Calculated properties

* Sc$_{4}$BiSb$_{2}$ in I-42d, neutral hydrogen interstitial defect (H$_\text{i}$), 28-atom supercell, elemental reference states: PET-OMat-S (machine-learned potential) ΔE$_{f}$ -0.24 eV
* η-Ti$_{3}$Cu$_{3}$O, germanium substituting for copper (Ge$_\text{Cu}$) (12-fold site), 1 out of 12: r2SCAN (remark: doubtful: the average over energy may be far from the value at the Fermi level itself, and can even change the other way) density of states N(E) averaged over approximately E$_{F}$ ± 0.4 eV 0.839 states/eV per atom
* SnS2 in I41/amd, Ge substituting for S, 1 in 16: r2SCAN+rVV10 (remark: doubtful) energy of substitution 2.97 eV
* KMnCl$_{3}$ in P2$_{1}$/m: HSE06 (remark: not the ground state) formation energy -1.81 eV atom⁻¹ [observed: KMnCl3 (phase not stated): formation enthalpy -223.4 kcal/mol (298 K, solution calorimetry)]